- WN2 (P63/mmc, #194), uniaxially strained by -2.4% along [0001]: PBE strain energy per atom 15.33 meV atom⁻¹, uniaxial stress σ (positive in tension) -20.90 GPa
- Cs2HF (R-3m, #166), uniaxially strained by -1.2% along [0001]: LDA strain energy per atom 0.247 meV atom⁻¹, uniaxial stress σ (positive in tension) -0.246 GPa
- ordered ZrSe0.5Te1.5 (P3m1, #156), biaxially strained by +1% in the (0001) plane: rev-vdW-DF2 strain energy per atom 1.978 meV atom⁻¹, mean in-plane normal stress in the tension-positive convention 1.085 GPa
- Co (Fm-3m), -1.5% uniaxial strain along [110]: EAM (force field) strain energy per atom 2.028 meV atom⁻¹, uniaxial stress σ (positive in tension) -3.971 GPa
- Ba3SnTi2O9 (P4/mmm, #123), uniaxially strained by -0.8% along [001]: PET-OMat-S (machine-learned potential) strain energy per atom 0.610 meV atom⁻¹, uniaxial stress σ (positive in tension) -1.790 GPa
- PtPdNi2Ge4 (Pm), +4.5% shear strain between [100] and [010]: SevenNet-0 (machine-learned potential) strain energy per atom 4.141 meV atom⁻¹, shear stress σ_s 1.964 GPa
- ordered ZrW0.5Mo0.5N2 (Cm, #8), +1% biaxial strain in (001), no Poisson relaxation: PET-OMAD-S (machine-learned potential) strain energy per atom 4.663 meV atom⁻¹, mean in-plane normal stress in the tension-positive convention 6.631 GPa
- Zn2SSe (P3m1), +2% biaxial strain in the (0001) plane: PBE strain energy per atom 6.240 meV atom⁻¹, mean in-plane normal stress in the tension-positive convention 2.458 GPa